Simulation summary

Crystal; Symmetry; System; Method; Result
CoNi2Cu3Al6; Cmmm; -; DFT (PBEsol); "cell parameter a 5.917 Å; lattice constant b 17.19 Å; lattice parameter c 2.876 Å"
tetragonal AgGaS2; -; In dopant on a Ga site (In_Ga), 6.25% In substitution; HSE06 hybrid DFT; "cell parameter a 5.779 Å; lattice parameter c 10.52 Å; average distance from the dopant site to its 4 nearest neighbors 2.457 Å; relative change in mean atomic volume 0.835 %"
InS; Pnnm; Te dopant on an In site (Te_In), 12.5% Te substitution; r2SCAN meta-GGA; "cell parameter a 4.144 Å; lattice constant b 11.32 Å; lattice parameter c 3.968 Å; average distance from the dopant site to its 4 nearest neighbors 2.873 Å; relative change in mean atomic volume -6.431 %"
tetrataenite (NiFe); -; Ge dopant on a Ni site (Ge_Ni), 6.25% Ge substitution; r2SCAN meta-GGA; "cell parameter a 2.503 Å; lattice parameter c 3.590 Å; average distance from the dopant site to its 12 nearest neighbors 2.549 Å; relative change in mean atomic volume 0.756 %"